According to DFT-PBE, the (11-20) facet of wurtzite gallium phosphide (space group P63mc) (5.8 Å thick) has an ionisation energy of 5.68 eV. In experiments on GaP (F-43m), the ionisation energy is 5.86 eV.

At the PBE0@PBE level, the (10-10) facet of hexagonal cesium magnesium chloride (CsMgCl3) (space group P63/mmc) (18.7 Å thick) shows an ionisation energy of 7.64 eV.

According to PBE0@PBE, an atomically thin sheet of Hf2S3Se3Zr has an ionisation energy of 6.66 eV.

According to HSE06@PBE, the (110) surface of chalcopyrite AgGaS2 (space group I-42d) (8.2 Å film) has an ionisation energy of 6.80 eV.

At the DFT-PBEsol level, an atomically thin sheet of bismuth(III) selenide (Bi2Se3) (+1% in-plane biaxial strain) shows an ionisation energy of 6.08 eV.

According to rev-vdW-DF2, a sheet of BN (space group P-6m2) (3 layers) has an ionisation energy of 5.95 eV.

At the HSEsol level, a sheet of MoSSe (remark: doubtful) shows an ionisation energy of 5.82 eV.

At the PW91 level, the (100) facet of orthorhombic ClCsO3 (space group Pmn21) (9.8 Å thick) shows an ionisation energy of 5.94 eV.

According to RPBE+D3, a (001) film of SiO2 (about 9 Å thick) has an ionisation energy of 7.83 eV.

At the DFT-PBEsol level, an atomically thin sheet of Al3BN4 shows an ionisation energy of 5.44 eV.

At the HSE06@PBE level, the (010) surface of AlBN2 (space group Cm) (4.0 Å film) shows an ionisation energy of 5.68 eV.

According to RPBE, the (11-20) facet of rhombohedral Hg2Mg3S4Se (space group R3m) (4.1 Å thick) has an ionisation energy of 5.70 eV.

At the PBE+D3(BJ) level, the (110) facet of zincblende cadmium selenide (8.6 Å thick) shows an ionisation energy of 5.68 eV. In the lab, CdSe (phase not stated) shows an ionisation energy of 6.62 eV (single crystal, (110) face, 1x1 surface).

According to DFT-PBEsol, an atomically thin sheet of Br2InP2Ta has an ionisation energy of 5.82 eV.

At the DFT-PBE level, the (11-20) facet of trigonal MgS2Se2Zn3 (space group P3m1) (8.0 Å thick) shows an ionisation energy of 5.97 eV.

According to DFT-PBEsol, the (010) facet of alpha-PbO2-type germania (space group Pbcn) (8.1 Å thick) has an ionisation energy of 7.77 eV.